When one impact of a neutral 25 eV Ar atom on Cl-modified Si(100) (10.2 Cl nm⁻² added to the bare p(2×2) buckled-dimer reconstruction) (incident along the normal, on a line that passes 1.55 Å from Cl 0.7 Å below the top and 1.81 Å from Cl 1.9 Å below the top, slab at 0 K) is calculated with r2SCAN molecular dynamics (remark: not checked against measurements; one trajectory, not a mean), the final kinetic energy of the scattered Ar atom is 2.09 eV, the energy ratio E1/E0 of the scattered Ar projectile is 8.4 %, the outgoing angle of the reflected argon atom with respect to the surface normal is 15 ° and the angle between the incident and final velocities of the scattered Ar is 165 °.
We ran r2SCAN molecular dynamics on one impact of a neutral 50 eV Ar atom on pristine copper (111) surface (arriving at 90° to the surface plane, directed at a point 0.1 Å from the highest copper atom, line of approach 0.10 Å from top Cu and 1.36 Å from Cu 2.1 Å down from the top, target at 0 K) (remark: not checked against measurements; one trajectory, not a mean) and found that its final kinetic energy of the scattered Ar atom is 5.21 eV, its energy ratio E1/E0 of the scattered Ar projectile is 10.4 %, its outgoing angle of the reflected argon atom with respect to the surface normal is 19 ° and its angle between the incident and final velocities of the scattered Ar is 161 °.
We ran r2SCAN molecular dynamics on one impact of a neutral 14 eV Ar atom on (0001) surface of graphite (angle to normal: 45°, impact parameters: 1.47 Å and 0.92 Å (two top-layer C atoms), slab temperature: 0 K) (remark: not checked against measurements; one trajectory, not a mean) and found that its final kinetic energy of the scattered Ar atom is 6.10 eV, its energy ratio E1/E0 of the scattered Ar projectile is 43.5 %, its outgoing angle of the reflected argon atom with respect to the surface normal is 58 ° and its angle between the incident and final velocities of the scattered Ar is 77 °.
When one impact of a neutral 35 eV Ar atom on clean m-HfO2(-111) (incident along the normal, on a line that passes 0.80 Å from O 1.2 Å below the top and 1.59 Å from Hf 1.2 Å below the top, slab at 0 K) is calculated with r2SCAN molecular dynamics (remark: not checked against measurements; one trajectory, not a mean), the final kinetic energy of the scattered Ar atom is 2.55 eV, the energy ratio E1/E0 of the scattered Ar projectile is 7.3 %, the outgoing angle of the reflected argon atom with respect to the surface normal is 13 ° and the angle between the incident and final velocities of the scattered Ar is 167 °.
When one impact of a neutral 25 eV Ar atom on amorphous SiO2 with a free OH surface concentration of 1.4 × 10¹⁴ cm⁻² (incident along the normal, aimed at a point 0.1 Å from the middle of the widest gap between the top atoms, on a line that passes 0.78 Å from O 3.4 Å below the top and 1.48 Å from Si 3.7 Å below the top, slab at 0 K) is calculated with r2SCAN molecular dynamics (remark: not checked against measurements; the total energy wasn't well conserved; one trajectory, not a mean; a learned potential made the glass), the final kinetic energy of the scattered Ar atom is 3.84 eV and the energy ratio E1/E0 of the scattered Ar projectile is 15.4 %.
We ran r2SCAN molecular dynamics on one impact of a neutral 25 eV Ar atom on structurally rearranged amorphous Si3N4 surface bearing NH2 and NH groups (incident along the normal, aimed at a point 0.1 Å from the highest Si atom, on a line that passes 0.60 Å from H 0.7 Å above the top and 0.66 Å from N at the top, slab at 0 K) (remark: not checked against measurements; the total energy wasn't well conserved; one trajectory, not a mean; a learned potential made the glass) and found that its final kinetic energy of the scattered Ar atom is 1.71 eV and its energy ratio E1/E0 of the scattered Ar projectile is 6.8 %.
When one impact of a neutral 50 eV Ar atom on bare W(110) (incident along the normal, aimed at a point 0.1 Å from the highest W atom, on a line that passes 0.10 Å from W at the top and 1.48 Å from W 2.1 Å below the top, slab at 0 K) is calculated with r2SCAN molecular dynamics (remark: not checked against measurements; one trajectory, not a mean), the final kinetic energy of the scattered Ar atom is 23.82 eV, the energy ratio E1/E0 of the scattered Ar projectile is 47.6 %, the outgoing angle of the reflected argon atom with respect to the surface normal is 11 ° and the angle between the incident and final velocities of the scattered Ar is 169 °.
When one impact of a neutral 25 eV Ar atom on bare Si0.5Ge0.5(100), with buckled dimers (p(2×2)) (incident along the normal, on a line that passes 0.80 Å from Ge at the top and 1.81 Å from Ge 1.5 Å below the top, slab at 0 K) is calculated with r2SCAN molecular dynamics (remark: not checked against measurements; one trajectory, not a mean), the final kinetic energy of the scattered Ar atom is 4.76 eV, the energy ratio E1/E0 of the scattered Ar projectile is 19.0 %, the outgoing angle of the reflected argon atom with respect to the surface normal is 25 ° and the angle between the incident and final velocities of the scattered Ar is 155 °.